DFT results

- Ba₃V₂O₁₈P₄ (space group P-1), F(O) center, site 2i at 0.27 0.69 0.98, in equilibrium with the phases into which the crystal would decompose: r²SCAN with HSE06 band edges (remark: further charges may be stable) defect formation energy with E_F halfway between the VBM and CBM -0.05 eV
- Ga8As7P (space group F-43m), P vacancy, in the growth that favours it most: r²SCAN with HSE06 band edges formation energy E_f of the defect with charge +1 for a Fermi level at the top of the valence band 2.01 eV, formation energy E_f of the defect with charge 0 for a Fermi level at the top of the valence band 3.49 eV
- BaAl₂O₇B₂ (space group R32), Ni(Al) center: r²SCAN with HSE06 band edges zero-phonon line for electron capture in charge state 0 3.36 eV, reorganisation energy λ for electron capture by a centre of charge 0 1.40 eV, mean energy of the phonons coupled to electron capture by a center of charge 0 85 meV, configuration-coordinate crossing-point barrier for electron capture by the 0 charge state 0.69 eV, E_em (radiative e⁻ capture, initial charge 0) 1.96 eV, FWHM at 300 K of the luminescence from electron capture by a centre of charge 0 0.84 eV
- ZnB3O4(OH)3 (space group P21/c), (100) surface, ending in O over BH: r2SCAN meta-GGA energy of occupied surface states above the valence band maximum 0.46 eV, scalar surface stress ½ Tr f (positive if tensile) -0.1 N/m